Computed values

compound & space group & system & method & remark & result \\
\hline
BaCaNi & P21/m & +2% uniaxial strain along [100] & GAM & - & lowest optical phonon at the zone centre (negative if imaginary) 50.18 cm⁻¹ \\
RbInSe & Cmcm & -1% uniaxial strain along [010] & DFT (r2SCAN) & - & longest distance from Rb to its first shell of neighbours 4.366 Å; mean transverse strain 0.182 % \\
Ca2Zn4S2TeSe3 & C2 & - & DFT (PBEsol) & doubtful & static permittivity 9.6 \\
Ge$_{2}$MgS$_{2}$Te & P3m1 & - & hybrid DFT (HSE06) & - & theoretical band gap 0.87 eV \\
ordered Cd$_{0.25}$Hg$_{0.25}$Zn$_{0.5}$Se & R3m & - & DFT (PBEsol) & - & elastic constant C44 17.09 GPa; Poisson's ratio (Hill average) 0.346; longitudinal speed of sound in a polycrystal 3.638 km/s; transverse speed of sound in a polycrystal 1.766 km/s; elastic Debye temperature 201.1 K \\
BaAg$_{4}$Sb$_{2}$ & R-3m & - & hybrid DFT (HSE06) & without LO-TO splitting & top optical phonon 137 cm⁻¹ \\
PdS$_{2}$Cl$_{6}$ & P-1 & P = 4 GPa & PBEsol+DMFT & - & largest lasting moment of a d shell in the paramagnet 0.021 μB; largest instantaneous moment of a d shell 0.816 μB \\
ZrNi$_{6}$P$_{4}$ & P-6m2 & - & r2SCAN-L & doubtful: it includes the strain energy of another functional's geometry & energy of formation -0.60 eV per atom \\